Calculated properties

crystal	case	method	cell length a [Å]	lattice parameter c [Å]
scandium-doped wurtzite AlN (8.33% of cation sites)	zero pressure, one Al44Sc4N48 SQS	r2SCAN+rVV10	3.142	4.987